Calculated properties

According to r2SCAN meta-GGA, an In atom (bonded to 5 O; 3.89 Å from the defect) at interstitial H (charge -1; as H on metal; nearest metals Ga at 1.6 Å, Ga at 2.1 Å, Ga at 3.1 Å, In at 3.2 Å and In at 3.2 Å) in In-Ga-Zn oxide (amorphous, 3:1:1 metal atomic ratio) (remark: such values missed their lab check, which had only other elements; a learned potential made the glass; usually not the lowest form at this charge) has a quadrupole coupling C_Q of ¹¹⁵In of 178 MHz and a field-gradient asymmetry η of 0.57.